We ran r²SCAN+rVV10 on the reaction S-S + H2O → S-OH + H-S of one molecule with one S-S bond in GeS2 glass (at one 2.06 Å bond picked for a low transition state, with the attacked S bonded to 1 S and 1 Ge, and the leaving S to 1 S and 1 Ge at an angle of 100° to the bond, in the product) (remark: a learned potential made the glass) and found that its d(S_attacked–S_leaving) is 3.49 Å, its r(S_attacked–O_molecule) is 1.64 Å, its distance between the attacking molecule's oxygen and the transferring hydrogen is 4.00 Å and its r(leaving S···transferred H) is 1.35 Å.
When interstitial oxygen near the interface of SiO2 on (001) Si under a biaxial tension of 1.5% (5.1 Å inward from interface 2 in amorphous SiO2, bonded to 1 O + 1 Si at q = 0 and to 2 Si at q = -2) is calculated with r2SCAN (remark: one site in one model; shallow levels aren't counted; the defect moves or rebonds away from this site; its depth differs with its charge), the stable defect charge at E_F − E_V = 0, with E_V that of Si is -1 e and the charge state of lowest formation energy at the Si conduction band minimum is -2 e.